DFT results

1. BeAl2Se4 (I-4), Mg on Al's site: r2SCAN+rVV10, against HSE06's band edges dopant acceptor ionisation energy from the valence-band edge 0.71 eV, min(ET − EV, EC − ET) for the deepest defect level 0.71 eV
2. BPSe₂S₂ (#81), boron-site beryllium (BeB): a hydrogen-like model (on r2SCAN+rVV10's band mass) (remark: a hydrogen-like estimate) dopant acceptor ionisation energy from the valence-band edge 0.11 eV, min(ET − EV, EC − ET) for the deepest defect level 0.11 eV
3. Mg8Os3SiH18 (Pm-3m), Li on Mg's site: r2SCAN, against HSE06's band edges dopant acceptor ionisation energy from the valence-band edge 0.92 eV, min(ET − EV, EC − ET) for the deepest defect level 0.92 eV
4. Mg₁₅Os₆As₂H₃₆ (#44), magnesium-site lithium (LiMg): r2SCAN, against HSE06's band edges dopant acceptor ionisation energy from the valence-band edge 0.92 eV, min(ET − EV, EC − ET) for the deepest defect level 0.92 eV
5. CaHgO₂ (#166), calcium-site sodium (NaCa): r2SCAN, against HSE06's band edges dopant acceptor ionisation energy from the valence-band edge 0.70 eV, min(ET − EV, EC − ET) for the deepest defect level 0.70 eV